Calculated properties

HSE06 predicts that a two-dimensional structure of orthorhombic CoTeI (space group Pmmn, no. 59) (2L) has a WF of 5.08 eV.